Compound & Symmetry & System & Method & Isotropic ¹³C hyperfine coupling a [MHz] & Axial ¹³C hyperfine coupling b (A∥ = a + 2b) [MHz] & Net spin on the atom (in its Voronoi cell) [electrons] & Net s spin on the atom (in its PAW sphere) [electrons] & Net p spin on the atom (in its PAW sphere) [electrons] \\
\hline
4H-silicon carbide & P6$_3$mc & complex formed by B incorporated on the C sublattice and P incorporated on the Si sublattice (B$_{\mathrm{C}}$–P$_{\mathrm{Si}}$), 4H polytype, charge +1, spin 1/2, on the quasi-cubic site of C and the quasi-cubic site of Si, about C1 symmetry, nucleus: C with 4 Si at 1.87 to 1.89 Å, 3.14 Å from the atom with the most spin & HSE06 & 2.31 & 2.97 & 0.024 & 0.001 & 0.015 \\